Computed values

compound; space group; system; method; remark; generalized coordinate change ΔQ, charge states +1/0 [amu^½ Å]; largest shift in atomic position between the relaxed +1 and 0 charge states [Å]
hafnium dioxide; #29; Ti on the Hf site, net magnetization 1 μB (q = +1), 0 μB (q = 0); HSE06; the same atoms are lower as another defect; 3.13; 0.24